[r2SCAN+U] rhombohedral CaNi4O8 (01-12) in #166: surface formation energy = 0.9 J/m^2